Simulation summary

compound, space group, theory, formation energy [eV/atom]
PdV2O6, "P-1, No. 2", r2SCAN+U, -1.9
InZr2Se4, "P2/m, No. 10", r2SCAN+rVV10, -1.3
YBO3, "Cmcm, No. 63", r2SCAN, -3.4
CoPbSi, "F-43m, No. 216", r2SCAN, 0.4